With r2SCAN on HSE06 geometries, we obtain for gallium at the titanium position neighboring a vacant oxygen site (Ga_Ti–Va_O) in rutile TiO2 (#136) (charge +2, spin 1/2, about C1 symmetry, nucleus: Ti with 6 O at 1.90 to 2.01 Å, 4.44 Å from the atom with the most spin) (remark: in a test radical the isotropic part was over 25% off the all-electron value) an isotropic ⁴⁷Ti hyperfine coupling a of -0.89 MHz and an axial ⁴⁷Ti hyperfine coupling b (A∥ = a + 2b) of -0.18 MHz.